Calculations on Tl2ZnSiTe4 (space group I-42m) with DFT (r2SCAN) yield a density of 6.70 g/cm3, a formation energy with respect to competing phases of 0 meV per atom and a cohesive energy Ec of 2.78 eV per atom.
With DFT (r2SCAN), we obtain for monoclinic RbC₄O₃N₂H₄Br (space group P2₁/c) a density of 2.40 g/cm3, a formation energy with respect to competing phases of 81 meV per atom and a cohesive energy Ec of 4.77 eV per atom.
With DFT (r2SCAN), we obtain for cubic Ti₃GeN (space group Pm3̄m) a density of 5.52 g/cm3, a formation energy with respect to competing phases of 240 meV per atom, a cohesive energy Ec of 5.57 eV per atom and a DOS(EF) of 0.84 per eV per atom.
Calculations on trigonal AuBi₂ (space group P3̄m1) with r2SCAN+D4 yield a density of 12.14 g/cm3 and a DOS(EF) of 0.453 per eV per atom.
Calculations on Zr36AuGe17N18 (space group P-6m2) with DFT (r2SCAN) yield a density of 7.20 g/cm3, a formation energy with respect to competing phases of 143 meV per atom, a cohesive energy Ec of 6.28 eV per atom and a DOS(EF) of 0.40 per eV per atom.
With DFT (r2SCAN), we obtain for cubic CdZn₃Se₄ (space group P4̄3m) a density of 5.37 g/cm3, a formation energy with respect to competing phases of 14 meV per atom and a cohesive energy Ec of 2.76 eV per atom.
Calculations on orthorhombic NeV₈C₆ (space group Immm) (spin polarization neglected) with DFT (r2SCAN) yield a density of 5.51 g/cm3, a cohesive energy Ec of 5.69 eV per atom and a DOS(EF) of 0.523 per eV per atom.
Calculations on rhombohedral Ca₂YSbO₆ (space group R3̄) with DFT (r2SCAN) yield a density of 4.80 g/cm3, a formation energy with respect to competing phases of 26 meV per atom and a cohesive energy Ec of 5.71 eV per atom.
Calculations on B2 nickel monosilicide (space group Pm3̄m) with DFT (r2SCAN) yield a density of 6.57 g/cm3, a cohesive energy Ec of 4.90 eV per atom and a DOS(EF) of 0.212 per eV per atom. When NiSi (B31 (MnP type), Pnma) is measured, the density is 5.86 g/cm³.
Calculations on orthorhombic Nb₄C₂P (space group Cmcm) with DFT (r2SCAN) yield a density of 7.54 g/cm3, a formation energy with respect to competing phases of 61 meV per atom, a cohesive energy Ec of 7.08 eV per atom and a DOS(EF) of 0.45 per eV per atom.
Calculations on monoclinic CaSc₂Te₄ (space group P2/m) with r2SCAN+rVV10 yield a density of 4.86 g/cm3, a formation energy with respect to competing phases of 19 meV per atom and a cohesive energy Ec of 4.49 eV per atom.
With DFT (r2SCAN), we obtain for TbOBr (space group P4/nmm) a density of 6.67 g/cm3 and a formation energy with respect to competing phases of -108 meV per atom.